First-principles data

According to r²SCAN+rVV10, a gain peak (mostly the bend of OH bonded to Si) in the infrared difference spectrum (after less before, reacting groups only, field normal to the surface, 20 cm-1 line width) of the step O-HfI3* + NH3 → O-HfI2(NH2)* + HI (earlier: HfI4 binds at O-H and loses I as HI) on α-cristobalite SiO<sub>2</sub>(101) surface with 4.9 single silanol groups per nm² (lateral cell size 1.6 nm²) (remark: such values missed their lab check in r2SCAN+rVV10; the product may have lower forms) has a vibrational frequency in the harmonic approximation of 1124 cm-1.
At the GGA-PBEsol level, the band of the O-H stretch of hydrogen-bonded OH bonded to two Hf (one mode per cell) at the reacting site after the step O-H* + RuCp2 → O-Ru(C5H5)* + CpH on hydroxylated (-111) surface of monoclinic HfO<sub>2</sub> with 2.3 terminal OH/nm² and 2.3 bridging OH/nm² (lateral cell size 1.3 nm²) (remark: such values missed their lab check in r2SCAN+rVV10; the product may have lower forms) shows a vibrational frequency in the harmonic approximation of 2829 cm-1.
At the GGA-PBEsol level, the band of the O-H stretch of hydrogen-bonded OH bonded to Ga and In (one mode per cell) at the reacting site after the step O-ZrCl3* + H2O → O-ZrCl2(OH)* + HCl (earlier: ZrCl4 binds at O-H and loses Cl as HCl) on a-InGaZnO<sub>4</sub> with 6.9 surface OH sites per nm² (lateral cell size 1.2 nm²) (remark: such values missed their lab check in r2SCAN+rVV10; one small patch, and a learned potential made the glass; other bonds also changed, which the equation doesn't show; the product may have lower forms) shows a vibrational frequency in the harmonic approximation of 3043 cm-1.
At the GGA-PBEsol level, the band of the rock of CH3 bonded to N (the 3rd highest in wavenumber of 4 such; one mode per cell) at the reacting site before the step NMe2* → MeN=CH2* + H* (earlier: NMe2 is adsorbed alone) on Mo(110) with no preadsorbed species (lateral cell size 1.1 nm²) (remark: such values missed their lab check in r2SCAN+rVV10) shows a vibrational frequency in the harmonic approximation of 1023 cm-1.
At the r²SCAN+rVV10 level, a gain peak (mostly the scissor of BH2 bonded to two Si) in the infrared difference spectrum (after less before, reacting groups only, field normal to the surface, 20 cm-1 line width) of the step BH3(g) → BH2* + H* (at neighbouring atoms of two dimers in one row (bare Si and bare Si)) on Si (001) (2×1 phase, H-capped elsewhere) (lateral cell size 2.4 nm²) (remark: the product may have lower forms) shows a vibrational frequency in the harmonic approximation of 1095 cm-1.
At the RPBE at r²SCAN's lattice level, the H interstitial neighboring a Hf dopant on a La site in hexagonal La<sub>2</sub>O<sub>3</sub> (space group P-3m1) (charge 0, at a 4-fold site of O, Cs symmetry, local vibrational mode: the highest of 5) shows a vibrational wavenumber in the harmonic approximation using a cell with 70 sites and a single k point of 1049 cm-1.
According to r²SCAN+rVV10, the band of the Rh-C stretch of CH2 bonded to C and Rh (one mode per cell) at the reacting site after the step ZnEt2 → ZnEt* + Et* on bare Rh(111) (1.0 nm² cell) (remark: such values missed their lab check in r2SCAN+rVV10; the product may have lower forms) has a vibrational frequency in the harmonic approximation of 466 cm-1 and a harmonic wavenumber with deuterium substituted for hydrogen of 424 cm-1.